Calculated properties

formula & space group & method & bulk modulus [GPa] \\
\hline
SrGeSO6 & P312, trigonal & GGA-PBEsol & 128 \\
BaSr2In3Sn3H3 & R3, rhombohedral & GGA-PBEsol & 39 \\
MgCd3STe3 & Amm2, orthorhombic & PET-OMat-S (machine-learned potential) & 38 \\
NbIrCo2 & P4/mmm, tetragonal & HSE & 291 \\
CuAuGa2S4 & I-4 & GGA-PBEsol & 84 \\
InSiCN & P3m1, trigonal & r²SCAN & 175 \\
Li3WO3F3 & R3, rhombohedral & PET-OMat-S+D3(BJ) (machine-learned potential) & 66 \\
Ag3Cu5 & Cmmm, orthorhombic & GGA-PBEsol & 145 \\
ordered Ta3.5Nb0.5Pt & Amm2, orthorhombic & GGA-PBEsol & 221 \\
TaNb3Mo3Pt & Pmmm, orthorhombic & GGA-PBEsol & 240 \\
Hf2TaC3 & P-3m1, trigonal & PET-OMat-S (machine-learned potential) & 255 \\
Ti4ZnInN2 & P-6m2, hexagonal & PET-MAD-S 1.6 (machine-learned potential) & 136 \\
Hg2SnPbP4 & I-4 & PET-OMat-S (machine-learned potential) & 50 \\
Mg2Zn3S4Se & I-4m2 & MACE-MPA-0+D3(BJ) (machine-learned potential) & 67 \\
Ag2Au3Zn & P4/mmm & PET-OMat-S (machine-learned potential) & 111 \\
CoNi2Mn & R-3m & PET-OMat-S (machine-learned potential) & 158 \\